Simulation summary

With DFT-r2SCAN, we obtain for Cu self-diffusion along the coincidence interface of Cu(111) with O-terminated α-quartz SiO2(0001) (matched at 4:1 surface cells, rotated by 0°, SiO2 strained by 2.8% and 2.8%) (remark: this method missed its lab check; an idealized interface; may depend on the cell's width) a migration barrier of the Cu self-interstitial (along [-101]) of 0.43 eV and a migration barrier of the Cu self-interstitial (along [1-21]) of 0.43 eV.